Computed values

We ran r²SCAN on MgZn2P2 (Pmn21, orthorhombic) and found that its density is 3.69 g cm⁻³, its decomposition energy (negative if stable) is 33 meV/atom and its E_coh per atom is 2.74 eV/atom.

We ran r²SCAN on Li2CdOCl2 (Cmc21, orthorhombic) and found that its density is 3.21 g cm⁻³, its decomposition energy (negative if stable) is 45 meV/atom and its E_coh per atom is 3.36 eV/atom.

When galena (PbS) is calculated with r2SCAN+rVV10, the density is 7.58 g cm⁻³ and the E_coh per atom is 3.76 eV/atom. Experimentally, PbS (Fm-3m) has a density of 7500 kg/m³ (cubic, 299 K) and a cohesive energy of 574.2 kJ/mol (298 K).

We ran r²SCAN on FeGa2S4 (P-3m1, trigonal) and found that its density is 3.73 g cm⁻³, its decomposition energy (negative if stable) is 22 meV/atom and its E_coh per atom is 3.89 eV/atom.

When LiBeN (P4/nmm, tetragonal) is calculated with rev-vdW-DF2, the density is 2.30 g cm⁻³ and the decomposition energy (negative if stable) is 21 meV/atom.

We ran LDA on Ru3Rh3Ge8 (C2, monoclinic) and found that its density is 9.30 g cm⁻³ and its total density of states (TDOS) at EF is 0.42 per eV per atom.

We ran r²SCAN on Tl2WO3(TeO3) (R3m, rhombohedral) and found that its density is 8.38 g cm⁻³, its decomposition energy (negative if stable) is 82 meV/atom and its E_coh per atom is 4.63 eV/atom.

We ran r²SCAN on TlMoO3(IO3) (Pna21, orthorhombic) and found that its density is 5.95 g cm⁻³, its decomposition energy (negative if stable) is 3 meV/atom and its E_coh per atom is 4.13 eV/atom.

We ran r2SCAN+rVV10 on LaPt2Al3 (P6/mmm, hexagonal) and found that its density is 9.17 g cm⁻³, its decomposition energy (negative if stable) is 67 meV/atom, its E_coh per atom is 5.65 eV/atom and its total density of states (TDOS) at EF is 0.49 per eV per atom.

When PrHg2 (P6/mmm, hexagonal) is calculated with r²SCAN, the density is 11.64 g cm⁻³, the decomposition energy (negative if stable) is -21 meV/atom and the total density of states (TDOS) at EF is 0.65 per eV per atom.

We ran r²SCAN on KSCN (Ima2) and found that its density is 1.84 g cm⁻³, its decomposition energy (negative if stable) is 55 meV/atom and its E_coh per atom is 4.56 eV/atom. When KSCN (Pbcm) is measured, the density is 1.89 g/cm³ (293 to 298 K).

We ran r2SCAN+rVV10 on Bi2O3 (P-421c, tetragonal) and found that its density is 9.25 g cm⁻³, its decomposition energy (negative if stable) is 13 meV/atom and its E_coh per atom is 4.06 eV/atom. Measurements on it find a density of 9.17 g/cm³ (β, metastable phase). Measurements on Bi2O3 (P21/c) find a cohesive energy of 1735.6 kJ/mol (298 K, enthalpy of atomisation at 298.15 K).